Computed values

[PBE+D3(BJ)] Hf2SSe3 in P3m1 (remark: doubtful): relative permittivity ε_r (electronic contribution, averaged over directions) = 12.05, mean long-wavelength refractive index = 3.471
[r²SCAN] rock-salt CaSe in Fm-3m: relative permittivity ε_r (electronic contribution, averaged over directions) = 5.081, mean long-wavelength refractive index = 2.254, double refraction (n_e − n_o) = 0.000; vs experimental value: electronic permittivity 5.1 (rock-salt), refractive index 2.274 (B1, at 589 nm)
[GGA-PBEsol] potassium magnesium oxide (K2MgO2) in Immm (remark: doubtful): relative permittivity ε_r (electronic contribution, averaged over directions) = 3.519, mean long-wavelength refractive index = 1.876
[GGA-PBE] yttrium gallium nitride (Y3GaN4) in P3m1 (remark: doubtful): relative permittivity ε_r (electronic contribution, averaged over directions) = 7.065, mean long-wavelength refractive index = 2.658
[PBE+D3(BJ)] alpha-mercury diiodide, (001) in-plane biaxial strain of -2.4% (remark: doubtful): relative permittivity ε_r (electronic contribution, averaged over directions) = 6.291, mean long-wavelength refractive index = 2.508; vs experimental value: unstrained HgI2 (P42/nmc): refractive index 2.45 (at 589 nm, lower of two listed values)
[GGA-PBE] Li2Be2GeS in P4mm (remark: doubtful): relative permittivity ε_r (electronic contribution, averaged over directions) = 9.437
[GGA-PBE] CdPbSSe in P6_3mc (remark: doubtful): relative permittivity ε_r (electronic contribution, averaged over directions) = 8.293, mean long-wavelength refractive index = 2.880
[GGA-PBEsol] Al5As4Sb in I-4m2, (001) in-plane biaxial strain of +0.5% (remark: doubtful): relative permittivity ε_r (electronic contribution, averaged over directions) = 10.30
[revPBE] Cs2ClBr in R-3m: relative permittivity ε_r (electronic contribution, averaged over directions) = 2.401
[GGA-PBE] GaAl2As3 in I-4m2, +2% biaxial strain in the (001) plane, other dimensions held (remark: doubtful): relative permittivity ε_r (electronic contribution, averaged over directions) = 11.84
[GGA-PBEsol] Al4AsSb3 in I-42m, (001) in-plane biaxial strain of -1.2% (remark: doubtful): relative permittivity ε_r (electronic contribution, averaged over directions) = 11.46, mean long-wavelength refractive index = 3.385
[GGA-PBEsol] Al3As2Sb in Imm2 (remark: doubtful): relative permittivity ε_r (electronic contribution, averaged over directions) = 10.59